orthorhombic Mg$_{2}$Pd$_{5}$Al intermetallic (Pbam), (100) surface plane, 13.5 Å thick layer; vdW-DF2; workfunction 4.47 eV
TiRh intermetallic, thin (001)-oriented layer, thickness ≈ 8 Å, Ni substituted for the outermost Rh; DFT-LDA; workfunction 3.68 eV